dielectric-dependent PBE0 predicts that a film of a-In0.8Nb0.2O1.7 on 4H-SiC (remark: a learned potential made the glass) has a calculated gate dielectric bandgap of 3.501 eV.
dielectric-dependent PBE0 predicts that amorphous La0.8Ga0.2O1.5 on GaN (remark: a learned potential made the glass) has a calculated gate dielectric bandgap of 5.170 eV.
dielectric-dependent PBE0 gives a film of a-Hf0.8Ca0.2O1.8 on 4H-SiC (remark: a learned potential made the glass) a calculated gate dielectric bandgap of 6.237 eV.
dielectric-dependent PBE0 predicts that amorphous Ga2O3 on InGaAs2 (remark: a learned potential made the glass; this method failed its lab check) has a calculated gate dielectric bandgap of 4.686 eV.